| Compound | Symmetry | Case | Functional | High-frequency dielectric constant with the band gap corrected to the HSE06 value | Static dielectric constant with the band gap corrected to the HSE06 value |
|---|---|---|---|---|---|
| InS | P6$_{3}$/mmc | carriers: holes | PBEsol, with the gap widened to HSE06's | 5.6 | 8.2 |